r²SCAN run on CuPdAu₂Ni₂Sn₄ [P3m1], 2/2 SL finished: density = 10.67 g/cm³, mean distance to the nearest neighbour = 2.643 Å, lattice constant a = 4.360 Å, lattice constant c = 21.86 Å, mean distance from Pd to its 11 nearest neighbours = 2.796 Å, mean distance from Cu to its 11 nearest neighbours = 2.757 Å
HSE03 run on MoPdPt [Cmmm], 1/1 SL finished: density of states within about 0.4 eV of the Fermi level = 0.608 states/eV per atom